1. V_In with added H near the a-HfO2/a-In2O3 interface, in the amorphous In2O3, 0.8 Å away from interface 1: HSE06 (remark: one site in one model; a metastable level; the glass itself may hold the carrier; this method missed its lab check) 0/-1 CTL referenced to the VBM of amorphous In2O3 1.50 eV, -1/-2 CTL referenced to the VBM of amorphous In2O3 1.13 eV